Simulation summary

## orthorhombic Mo₅NbTa₆ (space group Immm)
DFT-PBEsol results
density of states N(E) averaged over approximately E_F ± 0.4 eV: 0.852 states/eV per atom
Hill shear modulus: 68.17 GPa
isotropic Young's modulus in the Voigt–Reuss–Hill (VRH) scheme: 186.6 GPa
Voigt-Reuss-Hill Poisson ratio ν_VRH: 0.368
aggregate compressional wave velocity V_P: 4.851 km/s
v_t (polycrystal): 2.214 km/s